diamond-cubic Ge, substitutional oxygen, charge -2, O relaxed off the site, like an interstitial beside a vacancy
functional: r2SCAN meta-GGA
remark: rough, as its electronic state depends on the k-points
d(O–Ge) for the 2 closest Ge neighboring O or its starting site: 1.83 Å
distance r(O–Ge) to the 3rd nearest of the Ge atoms adjacent to O or to its site before relaxation: 2.88 Å
4th shortest O···Ge contact distance among Ge atoms adjacent to O or to its initial position: 3.07 Å
length of the 5th to 6th shortest O···Ge contacts among Ge atoms neighboring O or its site before relaxation: 3.22 Å